V6O7F5 (space group Amm2), Amm2 order with 60% unlike pairs by HSE06 => largest single-site spin moment (m_max) 1.570 Bohr magnetons
Mn3Li3SbO8 (space group C2/m), under biaxial strain of +1.2% in the (001) plane by PBE+U => largest single-site spin moment (m_max) 4.489 Bohr magnetons
FeKSe2 (space group C2/c), under biaxial strain of +0.75% in the (001) plane by PBEsol => largest single-site spin moment (m_max) 2.698 Bohr magnetons, E_strain 0.261 meV per atom, average in-plane normal stress (+ tensile, − compressive) 0.283 GPa; vs experiment: unstrained FeKSe2 (C2/c): ordered moment = 3 μB (for Fe, moment perpendicular to chain)
Ba2VRuO6 (space group Fmmm) by PBE+U => largest single-site spin moment (m_max) 1.080 Bohr magnetons
CrN (space group I4/mmm), +1% uniaxial strain along [001] by revPBE => largest single-site spin moment (m_max) 2.151 Bohr magnetons; vs experiment: unstrained CrN (NaCl type): ordered moment = 2.4 μB (for Cr, low temperature, neutron diffraction)
RuCo5O8 (space group Cm) by PBE+U => largest single-site spin moment (m_max) 2.680 Bohr magnetons
Pd2CoFe (space group Fm-3m), with the lattice vectors of FeCoMn2 by PBEsol => largest single-site spin moment (m_max) 2.716 Bohr magnetons
FeLaO3 (space group P3m1) by PBE => largest single-site spin moment (m_max) 4.089 Bohr magnetons; vs experiment: FeLaO3 (Pnma): ordered moment = 4.6 μB (for Fe)
MnLi2SiO4 (space group Fmm2), under biaxial strain of +0.5% in the (100) plane by PBE => largest single-site spin moment (m_max) 4.747 Bohr magnetons
Cr4OTe3Cl4 (space group Pmm2) by HSEsol => largest single-site spin moment (m_max) 3.600 Bohr magnetons
Fe2BiLaO6 (space group R3), under biaxial strain of -4.5% in the (11-20) plane by PBE => largest single-site spin moment (m_max) 3.599 Bohr magnetons, E_strain 32.50 meV per atom, average in-plane normal stress (+ tensile, − compressive) -9.727 GPa
Fe2Sr2O5 (space group P4/mmm), spin-polarized, FM by HSE06 => largest single-site spin moment (m_max) 4.168 Bohr magnetons; vs experiment: Fe2Sr2O5 (Pnma): ordered moment = 4.5 μB (for Fe, 77 K)
MnAsO4F (space group Pnma) by r²SCAN => largest single-site spin moment (m_max) 2.840 Bohr magnetons
Li4Ti5Mn3O16 (space group Cm) by r²SCAN => largest single-site spin moment (m_max) 4.400 Bohr magnetons
VCa2SeO6 (space group I4/m) by PBE+U => largest single-site spin moment (m_max) 0.970 Bohr magnetons
Mn2Cs2Sb2O7 (space group Imm2) by PBE+U => largest single-site spin moment (m_max) 3.930 Bohr magnetons